adlayer of PhMe on Mo(110), surface cell area 1.12 nm²
functional: rev-vdW-DF2
work function for an areal density of 0.9 adsorbates per nm²: 4.11 eV
Δq$_{Bader}$ per adsorbate (mean, negative for electron gain) at 0.9 nm⁻²: -0.96 e
work function for an areal density of 1.8 adsorbates per nm²: 3.70 eV
Δq$_{Bader}$ per adsorbate (mean, negative for electron gain) at 1.8 nm⁻²: -1.05 e
work function for an areal density of 2.7 adsorbates per nm²: 3.31 eV
Δq$_{Bader}$ per adsorbate (mean, negative for electron gain) at 2.7 nm⁻²: -1.20 e

initially bare Ru(0001), after adsorbing 11.9 Cl per nm², 0.76 nm² cell
functional: RPBE//r2SCAN+rVV10
remark: r2SCAN+rVV10 missed its lab check on level shifts
electronic work function: 5.49 eV
work function shift with respect to the unmodified surface: 0.69 eV

initially bare Al(111), after adsorbing 10.9 F per nm², 0.83 nm² cell
functional: rev-vdW-DF2//r2SCAN+rVV10
remark: a rebuilt layer, which a real surface needn't reach; r2SCAN+rVV10 missed its lab check on level shifts
electronic work function: 5.72 eV
work function shift with respect to the unmodified surface: 1.48 eV

pristine TiN(100), inhibitor layer of benzotriazole (bound by benzotriazole → C6H4N3* + ½ H2), lateral cell area 1.78 nm², 0.6 molecules per square nanometre
functional: r2SCAN+rVV10
remark: its electronic state is in doubt
vacuum level relative to the Fermi level, E$_{vac}$ − E$_{F}$: 3.25 eV